Relaxed structures from a DFT study of these cases:
- a C dangling bond (backed by three Si) with added SH near the interface of SiO2 on the polar faces of 4H-SiC
- a C dangling bond (backed by three Si) near the interface of SiO2 on the polar faces of 4H-SiC

They can include metastable forms and reference structures, such as a clean host or a free molecule. Learned potentials proposed many of the starting structures, and made any amorphous part.

A periodic cell (C91H8O63SSi120, charge +1, net moment 1 μB), relaxed in r2SCAN:
283
Lattice="11.0972 0 0 -0.4268 11.089 0 -0.8096 0.6209 25.9901" pbc="T T T"
C 4.059 4.672 0.487
C 4.94 1.661 0.644
C 3.164 7.658 0.575
C 7.954 1.081 0.739
C 0.973 5.338 0.727
C 6.166 6.9 0.688
C 8.279 9.082 0.694
C 2.312 10.604 0.734
C 10.852 0.155 0.762
C 1.882 2.422 0.751
C 9.995 3.104 0.782
C 7.03 3.929 0.777
C 9.178 6.09 0.799
C 0.182 8.325 0.849
C 5.296 9.852 0.784
Si 3.629 2.932 1.223
Si 2.761 5.887 1.16
Si 5.734 5.167 1.286
Si 7.848 7.362 1.341
Si 4.876 8.118 1.317
Si 1.939 8.868 1.348
Si 7.018 10.369 1.285
Si 1.461 0.703 1.382
Si 6.589 2.214 1.356
Si 0.596 3.605 1.387
Si 8.72 4.348 1.417
Si 9.941 9.578 1.419
Si 4.032 11.082 1.361
Si 9.622 1.412 1.499
Si -0.245 6.568 1.476
C 2.747 5.875 3.114
C 6.59 2.181 3.237
C 3.617 2.928 3.153
C 5.723 5.143 3.187
C 7.875 7.349 3.222
C 4.871 8.099 3.203
C 1.903 8.834 3.224
C 7.028 10.343 3.195
C 4.027 11.065 3.238
C 1.466 0.699 3.256
C 9.596 1.421 3.33
C 0.612 3.639 3.259
C 8.727 4.384 3.276
C -0.235 6.598 3.302
C 9.994 9.555 3.273
Si 5.304 3.417 3.844
Si 2.339 4.154 3.819
Si 4.444 6.369 3.823
Si 6.584 8.598 3.836
Si 6.161 0.46 3.867
Si 3.183 1.21 3.86
Si 0.206 1.923 3.926
Si 8.288 2.659 3.904
Si 10.435 4.86 3.91
Si 7.428 5.624 3.86
Si 1.498 7.098 3.853
Si 9.568 7.834 3.903
Si 3.608 9.335 3.869
Si 0.621 10.06 3.887
Si 8.714 10.789 3.913
C 5.308 3.404 5.742
C 2.339 4.148 5.729
C 7.436 5.62 5.746
C 4.449 6.366 5.724
C 1.488 7.096 5.743
C 6.585 8.587 5.732
C 6.164 0.44 5.755
C 3.18 1.196 5.758
C 0.196 1.92 5.795
C 8.291 2.654 5.776
C 10.438 4.871 5.777
C 9.579 7.831 5.775
C 3.604 9.326 5.757
C 0.619 10.052 5.774
C 8.719 10.78 5.784
Si 1.479 0.692 6.411
Si 9.575 1.419 6.398
Si 6.579 2.16 6.387
Si 3.609 2.915 6.392
Si 0.638 3.65 6.39
Si 8.72 4.383 6.384
Si 5.723 5.133 6.367
Si 2.759 5.865 6.386
Si -0.22 6.601 6.381
Si 7.858 7.349 6.373
Si 4.88 8.087 6.376
Si 1.904 8.819 6.396
Si 10.007 9.555 6.409
Si 7.008 10.299 6.403
Si 4.032 11.048 6.397
C 5.722 5.129 8.247
C 7.858 7.35 8.243
C 1.475 0.688 8.295
C 9.573 1.409 8.264
C 6.576 2.144 8.265
C 3.609 2.904 8.287
C 0.64 3.646 8.263
C 8.726 4.375 8.254
C 2.755 5.859 8.28
C -0.216 6.6 8.251
C 4.883 8.081 8.267
C 1.903 8.814 8.281
C 10.008 9.554 8.286
C 7.01 10.297 8.29
C 4.03 11.038 8.289
Si 6.987 3.875 8.849
Si 9.158 6.131 8.839
Si 7.869 0.934 8.927
Si 4.878 1.668 8.948
Si 1.907 2.418 8.934
Si 10.035 3.124 8.863
Si 4.029 4.625 8.927
Si 1.05 5.363 8.921
Si 6.16 6.847 8.899
Si 3.185 7.582 8.925
Si 0.194 8.318 8.912
Si 8.293 9.062 8.914
Si 5.304 9.8 8.931
Si 2.328 10.539 8.924
Si -0.668 11.283 8.92
C 10.046 3.105 10.721
C 6.979 3.859 10.698
C 9.157 6.129 10.684
C 7.873 0.932 10.834
C 1.903 2.421 10.836
C 4.033 4.621 10.831
C 1.048 5.354 10.826
C 6.162 6.84 10.792
C 3.189 7.578 10.827
C 0.189 8.307 10.798
C 8.292 9.055 10.804
C 5.306 9.794 10.832
C 2.322 10.535 10.808
C -0.673 11.286 10.808
C 4.875 1.661 10.873
Si 8.726 4.365 11.119
Si 1.468 0.686 11.421
Si 5.766 5.103 11.405
Si -0.262 6.571 11.412
Si 7.877 7.309 11.403
Si 1.892 8.809 11.431
Si 10.008 9.553 11.412
Si 9.581 1.435 11.47
Si 6.601 2.173 11.466
Si 3.596 2.911 11.511
Si 0.599 3.632 11.469
Si 2.76 5.854 11.468
Si 4.897 8.069 11.477
Si 7.017 10.287 11.453
Si 4.016 11.007 11.489
C 8.734 4.341 12.843
C 1.472 0.681 13.275
C 5.811 5.083 13.284
C -0.289 6.538 13.31
C 7.897 7.274 13.296
C 1.875 8.8 13.302
C 10.012 9.562 13.279
C 7.019 10.279 13.338
C 9.578 1.454 13.449
C 6.615 2.177 13.398
C 0.559 3.63 13.417
C 2.778 5.863 13.372
C 4.915 8.056 13.416
C 4.014 10.982 13.406
C 3.578 2.924 13.47
Si 7.631 5.442 13.818
Si 8.35 2.882 13.903
Si 10.191 4.797 13.87
Si 4.549 6.3 13.941
Si 1.416 7.077 13.912
Si 9.592 7.818 13.863
Si 0.614 10.048 13.896
Si 6.165 0.422 13.971
Si 3.16 1.15 13.974
Si 0.222 1.877 14.006
Si 5.343 3.413 13.977
Si 6.658 8.527 13.979
Si 3.553 9.216 14.045
Si 8.724 10.776 13.955
Si 2.241 4.196 14.052
C 8.714 4.412 15.168
H 1.252 7.153 15.358
O 9.536 7.941 15.494
O 0.667 10.21 15.541
O 6.055 0.384 15.584
O 2.955 1.026 15.605
O 5.505 3.618 15.609
O 4.783 6.157 15.571
O 6.982 8.553 15.611
O 8.727 10.507 15.588
O 0.429 1.662 15.665
O 1.981 4.468 15.666
O 3.328 8.924 15.66
Si 1.528 0.542 16.23
Si 8.479 8.992 16.154
H 8.695 4.452 16.254
Si 5.174 4.904 16.538
Si 6.223 0.686 17.145
H 10.399 1.725 17.08
Si 2.383 5.109 17.108
O 2.422 6.724 17.106
Si 3.076 8.214 17.114
O 7.444 1.728 17.308
O 3.865 4.551 17.419
O 4.882 1.387 17.734
O 6.26 5.26 17.675
O 8.741 8.904 17.723
O 4.537 8.13 17.792
O 1.21 11.483 17.828
O 10.016 1.476 17.933
O 6.085 10.348 17.87
O 2.089 9.082 18.059
O 1.481 4.536 18.326
Si 8.604 2.081 18.375
O 8.701 3.7 18.531
Si 5.572 9.016 18.646
O 8.925 6.403 18.705
Si 8.379 7.914 18.946
Si 1.46 10.294 18.924
Si 4.536 2.157 19.118
O 6.769 8.018 19.077
O 2.961 2.502 19.199
Si 5.856 4.993 19.265
O 5.448 3.438 19.398
Si 8.674 5.001 19.496
Si 1.862 3.598 19.607
O 0.04 9.967 19.614
O 8.17 1.343 19.755
H 4.812 5.89 19.751
O 4.83 9.514 19.981
O 0.494 2.914 20.15
O 7.202 5.161 20.153
O 2.47 10.63 20.168
O 4.945 1.121 20.285
O 9.068 8.481 20.285
O 9.763 4.774 20.666
Si 4.023 10.724 20.655
Si -0.992 9.603 20.795
O 2.469 4.472 20.861
Si 8.663 1.055 21.257
Si -0.537 3.497 21.271
O 9.244 10.868 21.328
O 1.067 6.516 21.627
O 9.522 2.355 21.724
O -0.148 8.927 22.022
Si 1.668 5.085 22.126
O 7.328 0.836 22.177
O 4.458 10.637 22.218
O 0.409 4.09 22.474
Si 0.327 7.523 22.643
Si 5.569 11.511 23.019
O 10.066 6.751 23.185
O 2.532 5.343 23.471
O 5.211 1.61 23.748
O 1.458 7.761 23.797
O 8.818 4.47 24.038
O 9.777 2.166 24.344
O 4.288 3.759 24.303
O 5.027 6.11 24.264
O 6.754 8.314 24.301
O 4.054 8.406 24.288
O 2.25 10.139 24.277
O 8.577 10.633 24.283
O 6.041 10.681 24.322
O -0.014 11.446 24.293
O 2.661 1.652 24.361
Si 9.607 5.843 24.434
Si 3.695 5.199 24.587
Si 4.13 2.244 24.74
Si 2.502 8.603 24.689
Si 5.361 7.597 24.81
Si 7.266 9.801 24.833
Si 10.043 0.675 24.88
Si 1.487 11.408 24.874
Si 8.75 3.187 25.048
H 9.162 8.258 25.001
S -0.721 8.844 25.111
O 7.422 2.175 25.326
O -0.088 5.736 25.297
O 8.464 6.617 25.33
H 0.984 3.051 25.646
H 6.257 4.535 25.672
H 4.46 10.49 25.683

A periodic cell (C91H8O63SSi120, charge +2), relaxed in r2SCAN:
283
Lattice="11.0972 0 0 -0.4268 11.089 0 -0.8096 0.6209 25.9901" pbc="T T T"
C 4.064 4.675 0.481
C 4.939 1.667 0.642
C 3.167 7.661 0.571
C 7.96 1.085 0.725
C 1.883 2.43 0.749
C 0.967 5.338 0.707
C 6.169 6.907 0.681
C 8.285 9.091 0.693
C 2.316 10.611 0.731
C 10.855 0.165 0.764
C 9.991 3.113 0.783
C 7.032 3.934 0.775
C 9.177 6.088 0.791
C 0.18 8.319 0.825
C 5.298 9.857 0.776
Si 2.757 5.892 1.143
Si 3.63 2.94 1.217
Si 6.59 2.219 1.345
Si 5.736 5.175 1.277
Si 7.854 7.371 1.33
Si 4.877 8.123 1.307
Si 1.928 8.87 1.322
Si 7.023 10.371 1.268
Si 1.463 0.712 1.379
Si 0.59 3.613 1.381
Si 8.72 4.357 1.421
Si 9.948 9.582 1.409
Si 4.035 11.087 1.355
Si 9.621 1.421 1.495
Si -0.246 6.587 1.467
C 2.744 5.877 3.105
C 6.592 2.182 3.232
C 3.618 2.931 3.151
C 5.724 5.146 3.183
C 7.877 7.352 3.218
C 4.872 8.102 3.197
C 1.899 8.837 3.21
C 7.03 10.346 3.188
C 4.028 11.067 3.234
C 1.468 0.704 3.255
C 9.597 1.424 3.329
C 0.612 3.643 3.256
C 8.725 4.383 3.282
C -0.238 6.598 3.297
C 9.998 9.558 3.268
Si 5.304 3.421 3.836
Si 2.338 4.158 3.812
Si 4.442 6.372 3.812
Si 1.495 7.102 3.841
Si 6.583 8.602 3.826
Si 6.162 0.461 3.861
Si 3.184 1.214 3.854
Si 0.206 1.928 3.921
Si 8.287 2.662 3.901
Si 10.433 4.865 3.905
Si 7.427 5.628 3.855
Si 9.568 7.838 3.896
Si 3.605 9.338 3.856
Si 0.622 10.064 3.88
Si 8.713 10.793 3.905
C 5.31 3.405 5.738
C 2.34 4.15 5.727
C 7.437 5.623 5.745
C 4.449 6.367 5.718
C 1.489 7.098 5.737
C 6.586 8.589 5.727
C 6.166 0.441 5.752
C 3.182 1.198 5.756
C 0.198 1.922 5.794
C 8.292 2.653 5.776
C 10.439 4.872 5.776
C 9.58 7.833 5.772
C 3.604 9.327 5.75
C 0.621 10.054 5.771
C 8.721 10.781 5.78
Si 1.482 0.692 6.406
Si 9.578 1.421 6.394
Si 6.58 2.159 6.383
Si 3.611 2.916 6.386
Si 0.639 3.651 6.386
Si 8.722 4.384 6.378
Si 5.725 5.134 6.361
Si 2.76 5.867 6.379
Si -0.218 6.602 6.375
Si 7.86 7.351 6.367
Si 4.881 8.087 6.368
Si 1.906 8.82 6.389
Si 10.011 9.556 6.404
Si 7.01 10.299 6.397
Si 4.034 11.048 6.391
C 5.722 5.13 8.244
C -0.214 6.601 8.249
C 7.859 7.352 8.24
C 1.477 0.69 8.294
C 9.574 1.41 8.265
C 6.577 2.144 8.264
C 3.611 2.905 8.286
C 0.642 3.647 8.264
C 8.726 4.376 8.254
C 2.757 5.861 8.278
C 4.883 8.082 8.263
C 1.905 8.815 8.279
C 10.01 9.556 8.285
C 7.011 10.298 8.287
C 4.032 11.039 8.287
Si 6.988 3.874 8.847
Si 9.162 6.132 8.835
Si 7.872 0.933 8.926
Si 4.88 1.667 8.948
Si 1.91 2.417 8.934
Si 10.038 3.124 8.863
Si 4.032 4.625 8.925
Si 1.054 5.364 8.92
Si 6.162 6.847 8.895
Si 3.188 7.581 8.922
Si 0.199 8.318 8.91
Si 8.296 9.062 8.912
Si 5.307 9.798 8.928
Si 2.331 10.538 8.922
Si -0.663 11.283 8.921
C 10.05 3.104 10.726
C 6.979 3.859 10.696
C 9.159 6.131 10.682
C 7.876 0.933 10.834
C 1.905 2.422 10.837
C 4.035 4.621 10.83
C 1.05 5.354 10.827
C 6.163 6.841 10.789
C 3.191 7.579 10.826
C 0.191 8.307 10.797
C 8.294 9.056 10.803
C 5.307 9.794 10.83
C 2.324 10.535 10.808
C -0.671 11.287 10.809
C 4.877 1.661 10.874
Si 8.72 4.373 11.119
Si 1.468 0.689 11.427
Si 5.764 5.107 11.407
Si -0.262 6.574 11.416
Si 7.875 7.313 11.405
Si 1.892 8.812 11.436
Si 10.008 9.556 11.416
Si 9.58 1.436 11.48
Si 6.6 2.175 11.471
Si 3.597 2.914 11.519
Si 0.6 3.635 11.478
Si 2.76 5.857 11.474
Si 4.897 8.072 11.481
Si 7.017 10.29 11.458
Si 4.016 11.01 11.495
C 8.746 4.331 12.842
C 1.478 0.68 13.278
C 5.819 5.08 13.282
C -0.284 6.535 13.311
C 7.903 7.269 13.294
C 1.879 8.798 13.305
C 10.016 9.559 13.28
C 7.024 10.276 13.339
C 6.62 2.174 13.4
C 0.566 3.627 13.42
C 2.784 5.861 13.375
C 4.921 8.054 13.416
C 4.018 10.979 13.409
C 9.584 1.45 13.453
C 3.584 2.923 13.474
Si 7.634 5.442 13.823
Si 8.352 2.881 13.912
Si 10.195 4.798 13.878
Si 4.554 6.3 13.95
Si 1.418 7.078 13.921
Si 9.595 7.817 13.871
Si 0.616 10.048 13.906
Si 6.167 0.421 13.982
Si 3.163 1.149 13.985
Si 0.226 1.876 14.02
Si 5.347 3.414 13.988
Si 6.661 8.527 13.986
Si 8.726 10.774 13.966
Si 2.244 4.198 14.065
Si 3.555 9.215 14.058
C 8.713 4.415 15.169
H 1.253 7.153 15.366
O 9.539 7.938 15.496
O 0.669 10.211 15.545
O 6.06 0.382 15.589
O 2.958 1.021 15.611
O 5.517 3.622 15.612
O 4.796 6.157 15.572
O 6.988 8.548 15.612
O 8.73 10.502 15.592
O 0.438 1.661 15.671
O 1.978 4.471 15.671
O 3.329 8.917 15.664
Si 1.532 0.539 16.247
Si 8.483 8.989 16.167
H 8.69 4.457 16.255
Si 5.182 4.906 16.55
H 10.416 1.739 17.111
Si 2.384 5.108 17.119
O 2.427 6.723 17.104
Si 3.081 8.213 17.129
Si 6.235 0.681 17.157
O 7.459 1.718 17.305
O 3.867 4.548 17.415
O 4.894 1.382 17.74
O 6.268 5.265 17.68
O 8.748 8.9 17.73
O 4.543 8.13 17.797
O 1.212 11.478 17.841
O 6.098 10.337 17.868
O 10.023 1.465 17.95
O 2.091 9.082 18.064
O 1.485 4.53 18.331
Si 8.61 2.081 18.384
O 8.71 3.702 18.515
O 8.938 6.398 18.701
Si 5.581 9.011 18.654
Si 1.466 10.289 18.943
Si 8.386 7.905 18.954
Si 4.549 2.155 19.125
O 6.776 8.008 19.076
O 2.975 2.504 19.198
Si 5.873 4.991 19.275
O 5.464 3.435 19.392
Si 8.693 4.995 19.494
Si 1.874 3.595 19.616
O 0.05 9.957 19.635
O 8.168 1.357 19.766
H 4.828 5.885 19.762
O 4.843 9.516 19.987
O 0.514 2.901 20.16
O 7.223 5.155 20.155
O 2.481 10.627 20.178
O 4.955 1.121 20.292
O 9.072 8.473 20.291
O 9.787 4.762 20.654
Si 4.035 10.724 20.666
Si -0.997 9.6 20.807
O 2.483 4.483 20.858
Si 8.666 1.061 21.267
Si -0.518 3.492 21.278
O 9.238 10.867 21.326
O 1.09 6.537 21.632
O 9.54 2.351 21.736
Si 1.682 5.099 22.123
O -0.174 8.925 22.052
O 7.332 0.844 22.186
O 4.468 10.637 22.229
O 0.431 4.096 22.473
Si 0.298 7.503 22.646
Si 5.587 11.495 23.037
O 10.048 6.688 23.13
O 2.545 5.371 23.469
O 5.229 1.584 23.787
O 1.381 7.773 23.846
O 8.806 4.465 24.014
O 4.287 3.755 24.287
O 5.05 6.099 24.267
O 6.77 8.295 24.297
O 4.036 8.373 24.273
O 2.247 10.135 24.276
O 6.068 10.645 24.321
O 8.577 10.693 24.271
O -0.01 11.43 24.304
O 2.664 1.658 24.353
O 9.829 2.207 24.361
Si 9.569 5.855 24.422
H -0.21 9.61 24.5
Si 3.709 5.201 24.576
Si 4.135 2.245 24.738
Si 2.489 8.592 24.685
Si 5.37 7.596 24.795
Si 7.318 9.774 24.82
Si 10.043 0.708 24.883
Si 1.504 11.415 24.875
Si 8.759 3.204 25.04
S -0.959 8.677 25.115
O 7.448 2.168 25.319
O -0.118 5.736 25.29
O 8.405 6.543 25.344
H 0.984 3.061 25.644
H 6.271 4.545 25.671
H 4.467 10.492 25.673

A periodic cell (C91H8O63SSi120, charge +3, net moment 1 μB), relaxed in r2SCAN:
283
Lattice="11.0972 0 0 -0.4268 11.089 0 -0.8096 0.6209 25.9901" pbc="T T T"
C 4.074 4.658 0.484
C 3.179 7.654 0.574
C 7.973 1.078 0.735
C 4.945 1.663 0.656
C 0.987 5.335 0.728
C 6.172 6.899 0.694
C 8.293 9.082 0.688
C 2.323 10.599 0.734
C 10.869 0.166 0.759
C 1.897 2.42 0.752
C 10.014 3.106 0.785
C 7.044 3.927 0.765
C 9.187 6.111 0.777
C 0.182 8.317 0.808
C 5.312 9.854 0.775
Si 3.639 2.926 1.236
Si 2.779 5.878 1.161
Si 5.742 5.152 1.293
Si 4.884 8.127 1.326
Si 7.027 10.376 1.288
Si 1.479 0.706 1.388
Si 6.602 2.21 1.354
Si 0.616 3.601 1.392
Si 8.736 4.342 1.398
Si 7.855 7.372 1.357
Si 1.973 8.871 1.352
Si 9.959 9.597 1.415
Si 4.046 11.082 1.367
Si 9.636 1.416 1.504
Si -0.223 6.558 1.475
C 2.76 5.873 3.11
C 6.605 2.183 3.233
C 3.629 2.929 3.159
C 5.736 5.143 3.185
C 7.886 7.353 3.22
C 4.883 8.101 3.203
C 1.912 8.832 3.218
C 7.042 10.344 3.191
C 4.04 11.064 3.238
C 1.48 0.701 3.258
C 9.611 1.425 3.33
C 0.627 3.641 3.259
C 8.742 4.394 3.258
C -0.222 6.601 3.293
C 10.01 9.556 3.263
Si 5.316 3.416 3.846
Si 2.352 4.153 3.825
Si 4.457 6.369 3.824
Si 6.594 8.604 3.839
Si 6.175 0.463 3.868
Si 3.196 1.211 3.865
Si 0.22 1.926 3.929
Si 8.302 2.664 3.898
Si 10.449 4.861 3.906
Si 7.44 5.624 3.858
Si 1.513 7.096 3.853
Si 9.583 7.838 3.9
Si 3.622 9.339 3.871
Si 0.634 10.065 3.888
Si 8.727 10.794 3.912
C 5.32 3.406 5.741
C 2.349 4.151 5.732
C 7.447 5.624 5.742
C 4.46 6.368 5.722
C 1.499 7.098 5.74
C 6.596 8.59 5.73
C 6.176 0.443 5.753
C 3.192 1.198 5.76
C 0.208 1.923 5.796
C 8.303 2.66 5.771
C 10.448 4.875 5.773
C 9.59 7.835 5.769
C 3.613 9.328 5.756
C 0.63 10.055 5.772
C 8.731 10.783 5.781
Si 1.49 0.695 6.412
Si 9.586 1.425 6.396
Si 6.591 2.163 6.385
Si 3.62 2.918 6.393
Si 0.647 3.654 6.391
Si 8.731 4.388 6.38
Si 5.734 5.135 6.365
Si 2.77 5.868 6.386
Si -0.209 6.604 6.378
Si 7.869 7.353 6.369
Si 4.89 8.089 6.375
Si 1.915 8.822 6.395
Si 10.019 9.559 6.407
Si 7.02 10.303 6.402
Si 4.043 11.051 6.397
C 5.732 5.133 8.244
C -0.206 6.604 8.249
C 7.868 7.354 8.239
C 1.485 0.692 8.295
C 9.582 1.414 8.266
C 6.586 2.147 8.264
C 3.619 2.907 8.288
C 0.649 3.65 8.267
C 8.735 4.38 8.254
C 2.765 5.864 8.28
C 4.893 8.085 8.265
C 1.913 8.817 8.28
C 10.018 9.558 8.285
C 7.02 10.301 8.288
C 4.041 11.041 8.288
Si 6.995 3.877 8.846
Si 9.169 6.136 8.835
Si 7.879 0.936 8.927
Si 4.888 1.67 8.949
Si 1.918 2.42 8.936
Si 10.042 3.129 8.864
Si 4.039 4.628 8.926
Si 1.061 5.368 8.922
Si 6.17 6.851 8.896
Si 3.196 7.585 8.924
Si 0.206 8.322 8.911
Si 8.304 9.066 8.912
Si 5.315 9.802 8.93
Si 2.339 10.542 8.923
Si -0.656 11.287 8.92
C 10.056 3.108 10.731
C 6.986 3.863 10.696
C 9.166 6.136 10.682
C 7.882 0.937 10.834
C 1.912 2.426 10.837
C 4.042 4.626 10.831
C 1.057 5.36 10.828
C 6.17 6.846 10.789
C 3.198 7.583 10.827
C 0.198 8.312 10.797
C 8.3 9.06 10.802
C 5.314 9.799 10.831
C 2.331 10.539 10.808
C -0.665 11.292 10.808
C 4.883 1.666 10.874
Si 8.721 4.383 11.117
Si 1.474 0.694 11.426
Si 5.769 5.113 11.406
Si -0.255 6.579 11.417
Si 7.881 7.319 11.404
Si 1.898 8.816 11.435
Si 10.013 9.56 11.416
Si 9.585 1.439 11.481
Si 6.607 2.179 11.471
Si 3.604 2.92 11.519
Si 0.607 3.642 11.48
Si 2.767 5.862 11.475
Si 4.903 8.077 11.481
Si 7.023 10.294 11.457
Si 4.022 11.014 11.495
C 8.761 4.328 12.842
C 1.483 0.685 13.276
C 5.829 5.083 13.282
C -0.277 6.539 13.313
C 7.912 7.271 13.294
C 1.885 8.802 13.303
C 10.022 9.563 13.28
C 7.03 10.28 13.339
C 6.626 2.178 13.4
C 0.574 3.632 13.419
C 2.791 5.866 13.376
C 4.928 8.058 13.415
C 4.024 10.983 13.408
C 9.589 1.452 13.451
C 3.591 2.928 13.473
Si 7.638 5.448 13.825
Si 8.357 2.882 13.914
Si 10.204 4.803 13.88
Si 1.425 7.083 13.923
Si 9.602 7.822 13.875
Si 0.622 10.053 13.905
Si 6.172 0.425 13.982
Si 3.168 1.156 13.984
Si 0.23 1.883 14.018
Si 5.352 3.418 13.99
Si 4.558 6.306 13.951
Si 6.665 8.532 13.988
Si 8.732 10.778 13.967
Si 2.25 4.203 14.067
Si 3.559 9.22 14.057
C 8.717 4.421 15.164
H 1.258 7.159 15.368
O 9.543 7.945 15.501
O 0.673 10.219 15.543
O 6.064 0.387 15.589
O 2.96 1.032 15.609
O 5.522 3.629 15.614
O 4.798 6.162 15.573
O 6.992 8.554 15.613
O 8.735 10.509 15.594
O 0.434 1.67 15.668
O 1.977 4.477 15.672
O 3.332 8.923 15.663
Si 1.532 0.551 16.237
Si 8.486 8.996 16.168
H 8.69 4.468 16.25
Si 5.18 4.911 16.551
H 10.411 1.739 17.128
Si 2.382 5.115 17.12
O 2.425 6.729 17.107
Si 3.073 8.221 17.125
Si 6.227 0.696 17.154
O 7.454 1.732 17.308
O 3.865 4.551 17.416
O 4.887 1.409 17.727
O 6.262 5.273 17.686
O 8.742 8.914 17.734
O 4.532 8.141 17.802
O 1.205 11.499 17.831
O 6.081 10.357 17.878
O 10.016 1.479 17.971
O 2.076 9.092 18.053
O 1.482 4.544 18.337
Si 8.599 2.094 18.388
O 8.699 3.715 18.531
O 8.925 6.416 18.711
Si 5.568 9.026 18.656
Si 1.448 10.303 18.92
Si 8.374 7.923 18.957
Si 4.537 2.173 19.114
O 6.765 8.028 19.087
O 2.96 2.509 19.199
Si 5.856 5.008 19.278
O 5.445 3.453 19.406
Si 8.673 5.014 19.498
Si 1.863 3.601 19.615
O 0.024 9.984 19.606
O 8.148 1.371 19.773
H 4.812 5.906 19.761
O 4.827 9.524 19.994
O 0.498 2.921 20.17
O 7.204 5.173 20.165
O 2.454 10.64 20.163
O 4.945 1.13 20.275
O 9.058 8.494 20.3
Si 4.006 10.74 20.638
O 9.764 4.788 20.669
Si 10.091 9.629 20.787
O 2.474 4.473 20.872
Si 8.652 1.077 21.268
Si -0.54 3.513 21.276
O 9.23 10.887 21.337
O 1.114 6.551 21.634
O 9.514 2.375 21.744
O -0.15 8.957 22.018
Si 1.677 5.099 22.127
O 7.322 0.843 22.207
O 4.409 10.668 22.213
O 0.398 4.131 22.483
Si 0.327 7.549 22.61
Si 5.564 11.464 23.014
O 10.07 6.751 23.136
O 2.538 5.359 23.484
O 1.389 7.794 23.841
O 5.269 1.493 23.907
O 8.801 4.51 24.081
O 6.044 10.448 24.2
O 9.841 2.203 24.347
O 4.3 3.717 24.266
O 5.049 6.065 24.276
O 6.856 8.169 24.338
O 4.048 8.366 24.256
O 2.304 10.144 24.283
O 8.603 10.668 24.285
O 0.002 11.397 24.296
O 2.666 1.648 24.364
Si 9.663 5.852 24.393
Si 3.699 5.151 24.583
H 7.61 7.453 24.656
Si 2.496 8.605 24.693
Si 4.138 2.217 24.764
Si 5.295 7.545 24.842
Si 7.338 9.819 24.846
Si 10.08 0.708 24.883
Si 1.508 11.396 24.874
Si 8.782 3.192 25.055
S -0.719 8.828 25.126
O 7.481 2.145 25.321
O -0.081 5.749 25.294
O 8.523 6.735 25.287
H 1.005 3.051 25.647
H 6.26 4.519 25.66
H 4.472 10.497 25.673
